oxygen vacancy near the a-Al2O3/a-InGaZnO4 interface, 2.5 Å into the amorphous InGaZnO4 from interface 2 / r2SCAN (remark: one site in one model; shallow levels aren't counted; a nearby site is lower; a lower state of another sort isn't counted; a lower structure may be missing) / stable charge state at the a-InGaZnO4 VBM 2 e / equilibrium defect charge in the n-type limit, E_F = E_C of amorphous InGaZnO4 0.00 e